First-principles data

Q: What does LDA give for AlBAs2 [R3m] (uniaxially strained by +3% along [0001])?
A: The lowest optical phonon at the zone centre (negative if imaginary) is 90.26 cm⁻¹.

Q: What does MACE-MPA-0 (machine-learned potential) give for InAg3O2 [R-3m]?
A: The lowest optical phonon at the zone centre (negative if imaginary) is 25.62 cm⁻¹.

Task: estimate the SevenNet-0 (machine-learned potential) result for ordered Mg0.5Hg0.5O [Pmn21].
Answer: lowest optical phonon at the zone centre (negative if imaginary) 17.22 cm⁻¹

Task: estimate the MACE-MPA-0 (machine-learned potential) result for MgHgZnO3 [P3m1].
Answer: lowest optical phonon at the zone centre (negative if imaginary) 29.75 cm⁻¹

Task: estimate the PET-OMAD-S (machine-learned potential) result for In3Pb [Cmmm] (lattice parameters set to In3Ga values) (remark: doubtful: it relaxed to a cell whose proportions differ from the given one's by over 8%).
Answer: lowest optical phonon at the zone centre (negative if imaginary) 48.92 cm⁻¹

Q: What does SevenNet-l3i5+D3(BJ) (machine-learned potential) give for La2Sc2N3F3 [Pm]?
A: The lowest optical phonon at the zone centre (negative if imaginary) is 56.71 cm⁻¹.

Task: estimate the GGA-PBE result for Na2Li2OSe [R-3m] (remark: doubtful).
Answer: lowest optical phonon at the zone centre (negative if imaginary) -222.7 cm⁻¹

Q: What does SevenNet-0+D3(BJ) (machine-learned potential) give for gallium monosulfide [R-3m] ((0001)-plane biaxial strain: +1.2%)?
A: The lowest optical phonon at the zone centre (negative if imaginary) is 49.14 cm⁻¹.